DFT results

rev-vdW-DF2 predicts that atomic Si on the stepped Rh(211) surface (1.4 Si atoms/nm², most stable site) has a frequency ν of the softest of the three localized Si modes with the host held fixed of 227 cm-1, a middle of the three vibrational frequencies of Si (host atoms fixed) of 240 cm-1 and a highest of the three vibrational frequencies of Si (host atoms fixed) of 295 cm-1.

rev-vdW-DF2 gives atomic Si on the N-terminated ε-TaN(10-11) surface (silicon in the energetically favored site, area density 1.2 nm⁻²) a frequency ν of the softest of the three localized Si modes with the host held fixed of 167 cm-1, a middle of the three vibrational frequencies of Si (host atoms fixed) of 224 cm-1 and a highest of the three vibrational frequencies of Si (host atoms fixed) of 290 cm-1.